Calculated properties

Compound & Space group & Theory & Enthalpy of formation [eV/atom] \\
\hline
Ti$_{2}$V$_{2}$Mo$_{3}$ & C2/m & r2SCAN meta-GGA & -0.07 \\
Heusler MgNi$_{2}$In & - & r2SCAN meta-GGA & -0.18 \\
BaHo$_{2}$S$_{4}$ & Pnma & r2SCAN+rVV10 & -2.52 \\
KLuMgTe3 & Cmcm & r2SCAN+rVV10 & -1.36 \\
SrAuIn6 & P4/mmm & r2SCAN meta-GGA & -0.36 \\
Ac2AlVO6 & C2/m & r2SCAN+U & -3.47 \\
TmMoO$_{4}$ & C2/c & r2SCAN+U & -2.96 \\
NaCdGaF6 & #163 & r2SCAN meta-GGA & -2.81 \\
CsPbSbBr6 & P312 & r2SCAN+rVV10 & -1.08 \\
Cu$_{3}$Au$_{2}$Ga & Cmmm & r2SCAN meta-GGA & -0.07 \\
MgV$_{2}$O$_{4}$ & P1 & r2SCAN+U & -2.65 \\
MgFe$_{4}$Sn$_{6}$ & I$\bar{4}$2m & r2SCAN meta-GGA & 0.14 \\
Sr2Pd3As5 & Ibam & r2SCAN meta-GGA & -0.71 \\
buckhornite (Pb$_{2}$BiAuTe$_{2}$S$_{3}$) & - & r2SCAN+rVV10 & -0.44 \\
Ba$_{3}$Ag$_{2}$Bi$_{4}$ & C2/m & r2SCAN+rVV10 & -0.73 \\
LiZnNiF$_{6}$ & P4$_{2}$nm & r2SCAN+U & -2.41 \\